Simulation summary

When molybdenum interstitial in amorphous GeSe2 (Fermi level at mid-gap) is calculated with DD-PBE0 on r²SCAN geometries (remark: not checked against measurements; a learned potential made the glass; no lower charge was tried; the guest binds to a flaw of the glass in some cells), the minimum-energy charge state q is 0.00 e.
We ran r2SCAN meta-GGA on an extra Al atom in amorphous SrTiO3 (Fermi level at mid-gap) (remark: not checked against measurements; a learned potential made the glass) and found that its minimum-energy charge state q is 3 e.
When As_P at the In core of the 90° Shockley partial dislocation in InP [F-43m] (Burgers vector 1/6⟨112⟩, line along ⟨110⟩, glide plane (111), core structure: glide set, with the double-period reconstruction, one defect per 16.7 Å of line) is calculated with HSE06 on r²SCAN geometries (remark: not checked against measurements), the lowest-formation-energy charge state in the dislocation core, EF − EV = 64% of Eg is 0.00 e and the most stable charge state in the bulk with the Fermi level 64% of the way up the gap is 0.00 e.
We ran PBEsol on r²SCAN geometries on aluminum interstitial in amorphous In2O3 (Fermi level at mid-gap) (remark: not checked against measurements; a learned potential made the glass) and found that its minimum-energy charge state q is 3 e.
When an extra Ge atom in amorphous Si3N4 (Fermi level at mid-gap) is calculated with HSE06 on r²SCAN geometries (remark: not checked against measurements; a learned potential made the glass; no lower charge was tried; the guest binds to a flaw of the glass in some cells), the minimum-energy charge state q is 0.00 e.
When potassium interstitial in amorphous GeO2 (Fermi level at mid-gap) is calculated with HSE06 on r²SCAN geometries (remark: not checked against measurements; a learned potential made the glass), the minimum-energy charge state q is 1 e.
When molybdenum interstitial in amorphous SiO2 (Fermi level at mid-gap) is calculated with PBEsol on r²SCAN geometries (remark: not checked against measurements; a learned potential made the glass; this method may prefer other sites), the minimum-energy charge state q is 1 e.
When lithium interstitial in amorphous Y2Si2O7 (Fermi level at mid-gap) is calculated with HSE06 on r²SCAN geometries (remark: not checked against measurements; a learned potential made the glass), the minimum-energy charge state q is 1 e.
We ran DD-PBE0 on r²SCAN geometries on one Mo interstitial in hydrogenated amorphous silicon carbide, a-SiC:H, at 42% H (Fermi level at mid-gap) (remark: not checked against measurements; the glass is a bond-switching model; no lower charge was tried) and found that its minimum-energy charge state q is 0.00 e.
When interstitial H at the Lomer edge dislocation in Ge [Fd-3m] (Burgers vector 1/2⟨110⟩, line along ⟨110⟩, glide plane (001), core structure: 5/7 ring, one defect per 16.1 Å of line) is calculated with HSE06 on r²SCAN geometries (remark: not checked against measurements; an electronic state is unsure; the crystal between the cell's cores is strongly sheared), the lowest-formation-energy charge state in the dislocation core, EF − EV = 12% of Eg is 0.00 e, the most stable charge state in the bulk with the Fermi level 12% of the way up the gap is 1 e and the bulk defect level (+1/-1) above Ev is 0.47 eV.
We ran DD-PBE0 on r²SCAN geometries on an extra Mg atom in organosilicate glass (SiCOH) with two methyl groups to three Si (Fermi level at mid-gap) (remark: not checked against measurements; the glass is a bond-switching model) and found that its minimum-energy charge state q is 2 e.
When molybdenum interstitial in amorphous HfAl2O5 (Fermi level at mid-gap) is calculated with r2SCAN meta-GGA (remark: not checked against measurements; a learned potential made the glass; a higher charge may be more stable), the minimum-energy charge state q is 3 e.
When molybdenum interstitial in amorphous Ta2O5 (Fermi level at mid-gap) is calculated with DD-PBE0 on r²SCAN geometries (remark: not checked against measurements; a learned potential made the glass), the minimum-energy charge state q is 5 e.
When an extra Al atom in borosilicate glass with four B to 15 Si (Fermi level at mid-gap) is calculated with PBEsol on r²SCAN geometries (remark: not checked against measurements; the glass is a bond-switching model), the minimum-energy charge state q is 1 e.
When aluminum interstitial in amorphous Nb2O5 (Fermi level at mid-gap) is calculated with PBEsol on r²SCAN geometries (remark: not checked against measurements; a learned potential made the glass), the minimum-energy charge state q is 3 e.
When copper interstitial in amorphous Si4O5N2 (Fermi level at mid-gap) is calculated with PBEsol on r²SCAN geometries (remark: not checked against measurements; a learned potential made the glass), the minimum-energy charge state q is 1 e.
We ran r2SCAN meta-GGA on one La interstitial in carbon-doped oxide (SiCOH) with a methyl-to-Si ratio of 1/3 (Fermi level at mid-gap) (remark: not checked against measurements; the glass is a bond-switching model; a higher charge may be more stable) and found that its minimum-energy charge state q is 1 e.
When an extra Sn atom in hydrogenated amorphous silicon carbonitride (SiCN:H) with 39% H (Fermi level at mid-gap) is calculated with r2SCAN meta-GGA (remark: not checked against measurements; the glass is a bond-switching model; no lower charge was tried), the minimum-energy charge state q is 0.00 e.
We ran PBEsol on r²SCAN geometries on gallium interstitial in amorphous SiO2 (Fermi level at mid-gap) (remark: not checked against measurements; a learned potential made the glass) and found that its minimum-energy charge state q is 1 e.
When potassium interstitial in amorphous La2Si2O7 (Fermi level at mid-gap) is calculated with r2SCAN meta-GGA (remark: not checked against measurements; a learned potential made the glass), the minimum-energy charge state q is 1 e.
When a single K atom inserted into an organosilicate glass network (SiCOH) with a 2:3 ratio of methyl groups to Si atoms (Fermi level at mid-gap) is calculated with r2SCAN meta-GGA (remark: not checked against measurements; the glass is a bond-switching model), the minimum-energy charge state q is 1 e.
When copper interstitial in amorphous Al2SiO5 (Fermi level at mid-gap) is calculated with r²SCAN+rVV10 on r²SCAN geometries (remark: not checked against measurements; a learned potential made the glass), the minimum-energy charge state q is 1 e.
When an extra Rb atom in amorphous InGaZnO4 (Fermi level at mid-gap) is calculated with r²SCAN+rVV10 on r²SCAN geometries (remark: not checked against measurements; a learned potential made the glass), the minimum-energy charge state q is 1 e.
We ran r²SCAN+rVV10 on r²SCAN geometries on copper interstitial in amorphous GeSe (Fermi level at mid-gap) (remark: not checked against measurements; a learned potential made the glass; no lower charge was tried) and found that its minimum-energy charge state q is -1 e.
When copper interstitial in amorphous La2Hf2O7 (Fermi level at mid-gap) is calculated with HSE06 on r²SCAN geometries (remark: not checked against measurements; a learned potential made the glass), the minimum-energy charge state q is 1 e.
We ran HSE06 on r²SCAN geometries on Mg_Ga substitutional defect in the Ga core of a 60° full dislocation in GaAs [F-43m] (Burgers vector 1/2⟨110⟩, line along ⟨110⟩, glide plane (111), core structure: glide set, with a 5/7 ring and a single period, one defect per 16.0 Å of line) (remark: not checked against measurements) and found that its most stable charge state at the dislocation core with the Fermi level at mid-gap is -1 e and its lowest-formation-energy charge state in the bulk crystal, EF at midgap is -1 e.
We ran PBEsol on r²SCAN geometries on one Ga interstitial in carbon-doped oxide (SiCOH) with a methyl-to-Si ratio of 1/3 (Fermi level at mid-gap) (remark: not checked against measurements; the glass is a bond-switching model) and found that its minimum-energy charge state q is 1 e.
When an extra Cu atom in phosphosilicate glass with one P to eight Si (Fermi level at mid-gap) is calculated with r²SCAN+rVV10 on r²SCAN geometries (remark: not checked against measurements; the glass is a bond-switching model), the minimum-energy charge state q is 1 e.
We ran HSE06 on r²SCAN geometries on one Mo interstitial in carbon-doped oxide (SiCOH) with a methyl-to-Si ratio of 1/3 (Fermi level at mid-gap) (remark: not checked against measurements; the glass is a bond-switching model; a higher charge may be more stable) and found that its minimum-energy charge state q is 1 e.
When an extra Ge atom in amorphous InGaZnO4 (Fermi level at mid-gap) is calculated with r2SCAN meta-GGA (remark: not checked against measurements; a learned potential made the glass; the cell was lower at charge +3, which isn't counted), the minimum-energy charge state q is 4 e.
When a single Al atom inserted into an organosilicate glass network (SiCOH) with a 2:3 ratio of methyl groups to Si atoms (Fermi level at mid-gap) is calculated with PBEsol on r²SCAN geometries (remark: not checked against measurements; the glass is a bond-switching model), the minimum-energy charge state q is 1 e.
When rhodium interstitial in amorphous HfO2 (Fermi level at mid-gap) is calculated with r²SCAN+rVV10 on r²SCAN geometries (remark: not checked against measurements; a learned potential made the glass), the minimum-energy charge state q is 1 e.